Crystal & Space group & System & expt. & Functional & Calculated electronic band gap [eV] \\
\hline
Ruddlesden–Popper Cs$_{2}$PbCl$_{2}$I$_{2}$ & - & - & optical gap = 3.01 eV (diffuse reflectance) & DFT-HSE06 & 3.2 \\
Al$_{3}$InSe$_{4}$ & Cm, #8 & - & - & rev-vdW-DF2 & 1.1 \\
BaMg$_{2}$AuZn & I4mm, #107 & - & - & DFT-HSE06 & 0.0 \\
Zr4RuRh & P4/mmm & (101) surface, 12.5 Å film & - & OFR2 & 0.0 \\